Task: estimate the rev-vdW-DF2 result for the reaction CHCHCHCCHCHC* + O* → CCHCHCCHCHC* + OH* on Rh(211) (remark: this method missed its lab check).
Answer: activation barrier from the separately adsorbed reactants 1.42 eV